Calculated properties

hydroxylated monoclinic HfO2(-111) surface with 2.3 terminal and 2.3 bridging OH groups per nm², HfCl4 adsorbed on a full inhibitor layer of butanethiol (bound by BuSH + OH* → C4H9S* + H2O; 3.8 per nm²), less one molecule per cell,, 1.31 nm² supercell
functional: r²SCAN+rVV10
shortest distance from the molecule's Cl to the surface's Hf: 2.68 Å
shortest distance from the molecule's Hf to the surface's O: 2.23 Å
nearest-neighbor distance from the molecule's Hf to inhibitor S: 2.54 Å
precursor Hf height above the top non-hydrogen atom of the undisturbed layer: -3.4 Å
sum of the Bader net atomic charges over the adsorbed molecule: -0.16 e